reactant complex of the gas-phase reaction Si(CH3)3(N(CH3)2) + Si(OH)(CH3)(OSiH3)2 → Si(CH3)(OSiH3)2(OSi(CH3)3) + HN(CH3)2, singlet; second reactant: a molecular model of a silanol beside a methyl; surface modeled: a low-k organosilicate
functional: ωB97X-D3(BJ)
entropy minus the summed entropies of the isolated reactants, all at 1 bar and 298 K: -199.4 J/(mol K)
q_Hirshfeld (first reactant fragment): 0.14 e

RhCl(PF3)2···SiH2Cl2 precursor complex on the gas-phase oxidative-addition pathway to Rh(SiH2Cl)Cl2(PF3)2, spin multiplicity 1
functional: ωB97X-D3(BJ)
entropy minus the summed entropies of the isolated reactants, all at 1 bar and 298 K: -174.1 J/(mol K)
additional inter-reactant Cl–Si bond distance: 2.94 Å
Mayer bond order of the additional Cl–Si bond between the two reactants: 0.18
q_Hirshfeld (first reactant fragment): -0.09 e

reactant complex of the gas-phase reaction Ru(chd)(CO)2 + Si(OH)(OSiH3)3 → RuH(OSi(OSiH3)3)(chd)(CO)2, singlet; second reactant: a molecular model of a lone silanol; surface modeled: silica; chd: 1,3-cyclohexadiene
functional: ωB97X-D3(BJ)
entropy minus the summed entropies of the isolated reactants, all at 1 bar and 298 K: -227.4 J/(mol K)
additional inter-reactant Ru–Si bond distance: 2.40 Å
Mayer bond order of the additional Ru–Si bond between the two reactants: 0.75
additional inter-reactant Ru–H bond distance: 1.63 Å
Mayer bond order of the additional Ru–H bond between the two reactants: 0.57
q_Hirshfeld (first reactant fragment): 0.19 e

entrance-channel complex of the gas-phase HfCl4 + SiF(OH)(OSiH3)2 → Hf(OSiF(OSiH3)2)Cl3 + HCl reaction, singlet; second reactant: a molecular model of a silanol beside a fluoride; surface modeled: silica
functional: ωB97X-D3(BJ)
entropy minus the summed entropies of the isolated reactants, all at 1 bar and 298 K: -191.7 J/(mol K)
q_Hirshfeld (first reactant fragment): -0.11 e

product complex (PC) for the ligand exchange GaF3(g) + SiH2Cl2(g) → GaClF2(g) + SiH2ClF(g), spin multiplicity 1
functional: ωB97X-D3(BJ)
entropy minus the summed entropies of the isolated reactants, all at 1 bar and 298 K: -140.0 J/(mol K)
q_Hirshfeld (first reactant fragment): -0.08 e

reactant complex of the gas-phase reaction Ru(cyclo[CHCHCHCHN])(EtCp) + SiF(OSiH3)3 → Ru(EtCp)F + Si(OSiH3)3(cyclo[NCHCHCHCH]), singlet; second reactant: a molecular model of a fluoride; surface modeled: silica
functional: ωB97X-D3(BJ)
entropy minus the summed entropies of the isolated reactants, all at 1 bar and 298 K: -229.1 J/(mol K)
q_Hirshfeld (first reactant fragment): 0.33 e

entrance-channel complex for gas-phase MoOCl4 + Si(OH)2(OSiH3)2 → MoO(OSi(OH)(OSiH3)2)Cl3 + HCl, singlet; second reactant: a molecular model of a geminal silanol; surface modeled: silica
functional: ωB97X-D3(BJ)
entropy minus the summed entropies of the isolated reactants, all at 1 bar and 298 K: -194.6 J/(mol K)
q_Hirshfeld (first reactant fragment): 0.00 e

product complex of the gas-phase reaction Ti(N(CH3)2)4 + cyclo[NHSiH2NHSiH2] → Ti(cyclo[NSiH2NHSiH2])(N(CH3)2)3 + HN(CH3)2, singlet; second reactant: a molecular model of a silazane ring of two Si; surface modeled: silicon nitride
functional: ωB97X-D3(BJ)
remark: a structure keeps a stray imaginary mode
entropy minus the summed entropies of the isolated reactants, all at 1 bar and 298 K: -218.0 J/(mol K)